Computed values

We ran PET-OMat-S (machine-learned potential) on Ag5Au3CuSn2 (Cm) and found that its ΔE_f is 0.0 eV/atom.